Calculated properties

crystal & space group & functional & calculated band gap [eV] \\
\hline
AgSbSe3 & Pnma, orthorhombic & r2SCANh & 0.00 \\
Hf7TiO16 & P1 & hybrid DFT (HSE06) & 4.73 \\